N₂OZr₂ in I4/mmm, at 300 K
functional: r²SCAN
lattice thermal conductivity (κl) along [100]: 27 W/m-K
κ_lat (b axis): 27 W/m-K
lattice thermal conductivity along the c axis: 15 W/m-K

S₆Sb₃Y in P2₁/m, at 300 K
functional: r²SCAN+rVV10
κ_lat: 1.7 W/m-K
isotopically pure κph: 1.7 W/m-K
lattice thermal conductivity including grain-boundary scattering (100 nm grains): 1.3 W/m-K
lattice thermal diffusivity αL: 1.1 mm²/s
CV/V: 1.57 MJ/(m³ K)
heat-capacity-weighted anharmonic linewidth-to-frequency ratio in percent: 4.1